First-principles data

| Formula | Symmetry | System | Theory | Remark | Result | measured |
|---|---|---|---|---|---|---|
| orthorhombic CsRbAg4I6 | Amm2, #38 | -2.4% uniaxial strain along [010] | DFT-PBEsol | - | hole conductivity effective mass (directional harmonic mean) 0.645 m₀; strain energy E_s 0.741 meV per atom; uniaxial tensile stress (negative in compression) -0.255 GPa | - |
| Ca8Sb4OH2 | I4/mmm | - | vdW-DF | - | hole conductivity effective mass (directional harmonic mean) 0.371 m₀ | - |
| In2SeS | P-6m2 | - | r2SCAN+rVV10 | - | hole conductivity effective mass (directional harmonic mean) 0.282 m₀ | - |
| titanium dibromide (TiBr2) | - | 2D sheet, -1.2% uniaxial strain along a shortest lattice vector | DFT-PBEsol | - | hole conductivity effective mass (directional harmonic mean) 1.570 m₀; strain energy E_s 1.379 meV per atom; uniaxial stress (tension positive) -0.984 N/m | - |
| Cs2LiVO4 | Cmc21 | -1% biaxial strain in the (001) plane | PBE+U | doubtful | hole conductivity effective mass (directional harmonic mean) 4.059 m₀ | - |
| monoclinic Mg2GeSiN4 | Pc, #7 | -1% uniaxial strain along [100] | DFT (LDA) | - | hole conductivity effective mass (directional harmonic mean) 1.488 m₀; strain energy E_s 0.924 meV per atom; uniaxial tensile stress (negative in compression) -2.555 GPa | - |
| tetragonal LuTlTe2 | I4/mcm, #140 | - | DFT-PBEsol | doubtful | hole conductivity effective mass (directional harmonic mean) 0.418 m₀ | - |
| orthorhombic GaAl2As3 | Imm2, #44 | at 3 GPa | GLLB-SC | - | hole conductivity effective mass (directional harmonic mean) 0.243 m₀ | - |
| tetragonal HfZr2TiO8 | I-42m, #121 | +1.5% uniaxial strain along [100] | DFT-r2SCAN | - | hole conductivity effective mass (directional harmonic mean) 1.697 m₀; strain energy E_s 2.511 meV per atom; uniaxial tensile stress (negative in compression) 5.145 GPa | - |
| tetragonal titanium orthosilicate (TiSiO4) | P-42_1m, #113 | - | DFT-PBE | - | hole conductivity effective mass (directional harmonic mean) 1.963 m₀ | - |
| orthorhombic Al4PAs3 | Amm2, #38 | - | WC | - | hole conductivity effective mass (directional harmonic mean) 0.239 m₀ | - |
| monoclinic KBiZrTiO6 | Cm, #8 | - | WC | - | hole conductivity effective mass (directional harmonic mean) 0.969 m₀ | - |
| monoclinic Ca2Mg4AsBi3 | Cm, #8 | - | SCAN | - | hole conductivity effective mass (directional harmonic mean) 0.128 m₀ | - |
| InCu7O4 | C2/m | - | DFT-PBE | - | hole conductivity effective mass (directional harmonic mean) 1.405 m₀ | - |
| InGaS2 | - | sheet, -1% biaxial strain in its plane | DFT-PBE | doubtful | hole conductivity effective mass (directional harmonic mean) 3.762 m₀ | - |
| orthorhombic GeSi2N4 | Imma, #74 | -0.8% biaxial strain in the (001) plane | DFT-PBEsol | - | hole conductivity effective mass (directional harmonic mean) 0.698 m₀; strain energy E_s 2.012 meV per atom; average in-plane normal stress (+ tensile, − compressive) -4.412 GPa | - |
| SCl | Aea2 | - | DFT (LDA) | doubtful: it relaxed to a cell whose proportions differ from the given one's by over 8% | hole conductivity effective mass (directional harmonic mean) 2.664 m₀ | - |
| Pb2SnTiO6 | Imm2 | - | DFT-PBE | - | hole conductivity effective mass (directional harmonic mean) 0.703 m₀ | - |
| trigonal HfSn3S2Se6 | P3m1, #156 | - | DFT (LDA) | - | hole conductivity effective mass (directional harmonic mean) 1.272 m₀ | - |
| monoclinic scandium aluminate (ScAlO3) | C2/m, #12 | - | DFT-PBE | doubtful | hole conductivity effective mass (directional harmonic mean) 2.286 m₀ | - |
| rhombohedral InGaO3 | R-3, #148 | -2.4% biaxial strain in the (0001) plane | DFT-PBEsol | - | hole conductivity effective mass (directional harmonic mean) 1.357 m₀; strain energy E_s 16.16 meV per atom; average in-plane normal stress (+ tensile, − compressive) -9.565 GPa | - |
| 8H-zinc sulphide | - | +2.4% biaxial strain in the (0001) plane | DFT-PBEsol | - | hole conductivity effective mass (directional harmonic mean) 0.369 m₀; strain energy E_s 9.970 meV per atom; average in-plane normal stress (+ tensile, − compressive) 3.546 GPa | unstrained ZnS (phase not stated): hole mass = 0.58 m_e (300 K, zincblende and wurtzite not distinguished) |
| HfSi3C4 | P3m1 | at 20 GPa | DFT-PBE | - | hole conductivity effective mass (directional harmonic mean) 2.457 m₀ | - |
| Ge2SbBiTe5 | P3m1 | - | DFT-PBEsol | - | hole conductivity effective mass (directional harmonic mean) 0.057 m₀ | - |
| trigonal ScGe2SbS5 | P3m1, #156 | - | DFT-PBE | - | hole conductivity effective mass (directional harmonic mean) 1.256 m₀ | - |
| hexagonal TiSiC2 | P6_3mc, #186 | - | DFT-PBE | - | hole conductivity effective mass (directional harmonic mean) 0.674 m₀ | - |
| tetragonal BaSr2Hf3O9 | P4/mmm, #123 | - | DFT (LDA) | - | hole conductivity effective mass (directional harmonic mean) 1.261 m₀ | - |
| YTaO4 | P21 | +1% biaxial strain in the (001) plane | DFT-PBEsol | - | hole conductivity effective mass (directional harmonic mean) 2.071 m₀; strain energy E_s 2.423 meV per atom; average in-plane normal stress (+ tensile, − compressive) 3.525 GPa | - |
| rhombohedral Hg2Mg3S4Se | R3m, #160 | - | PW91 | - | hole conductivity effective mass (directional harmonic mean) 0.251 m₀ | - |
| rhombohedral LaYAl2O6 | R32, #155 | +1.2% uniaxial strain along [11-20] | DFT-r2SCAN | doubtful: the cells may differ in a second way, such as a distortion that only some of them made, so their differences needn't come from the stated change | hole conductivity effective mass (directional harmonic mean) 1.078 m₀; strain energy E_s 0.871 meV per atom | - |
| ScIn2AlO6 | R3 | +2% uniaxial strain along [0001], other dimensions held | DFT-PBEsol | doubtful | hole conductivity effective mass (directional harmonic mean) 2.148 m₀ | - |
| YHfNO2 | Pmma | - | mBJ | - | hole conductivity effective mass (directional harmonic mean) 0.590 m₀ | - |